PBEsol ΔSCF on r2SCAN+rVV10 geometries predicts that a surface Hf atom (bonded to 5 O and N, and to F of the adsorbate; 1.1 Å below the adsorbate-free surface's top heavy atom; Hf-O 2.02 to 2.31 Å, Hf-N 2.23 Å, Hf-adsorbate F 2.01 Å) beside reacted ClF3 (split into ClF (with no bond to the surface) and 2 × F (on Hf)) on aminated monoclinic HfO2(001), with 3.8 bridging NH2 and 3.8 bridging OH per nm² (coverage 0.95 per nm²) (remark: its lab check passed, but had no case like this; the surface is metastable, as it has a lower form; its calibration, in a metal, may not carry over; other products may be lower; less sure for a transition metal in a compound) has a Hf 4f7/2 binding energy (referenced to the vacuum level of the adsorbate-free surface, calibrated to one measured line) of 20.30 eV.